Q: What does r2SCAN+DMFT at 600 K with a fixed double counting give for Fe1 Ge1 Mn1 Nb4 in P2/m (double counting: fixed, bands: r2scan, kelvin: 600)?
A: The spectral weight on magnetic ions normalised to the total at the poorer edge of the DMFT energy gap, assigned 0 if there is no gap or a broad band sets it is 0.00 %.

Q: What does r2SCAN+DMFT at 600 K with a fixed double counting give for Co2 Fe1 Zn1 in Fm-3m (double counting: fixed, bands: r2scan, kelvin: 600)?
A: The spectral weight on magnetic ions normalised to the total at the poorer edge of the DMFT energy gap, assigned 0 if there is no gap or a broad band sets it is 0.00 % and the DMFT average long-lived local moment per Fe atom is 2.46 μ_B.